Computed values

| compound | symmetry | case | theory | result |
|---|---|---|---|---|
| AgTl2CrCl6 | C2/m | (010) surface, 6.9 Å film | HSE | electron affinity χ 4.62 eV |
| Ba1 In1 O3 | Pm-3m | - | r²SCAN | length of lattice vector a 4.217 Å |